Formula & Case & Theory & Remark & ¹⁷O quadrupole coupling constant (C_Q) [MHz] \\
\hline
amorphous InGaZnO4 (a-InGaZnO4) & O atom (bonded to 2 In and 2 Zn; 3.78 Å from the defect) at interstitial H (charge -1; as H on metal; nearest metals Ga at 1.6 Å, Zn at 1.8 Å, Zn at 2.9 Å, Zn at 3.2 Å and Zn at 3.3 Å) & HSE06 on r2SCAN geometries & such values missed their lab check; a learned potential made the glass; the structure isn't a minimum in HSE06; usually not the lowest form at this charge; the sign means little, as η is near 1 & 2.03 \\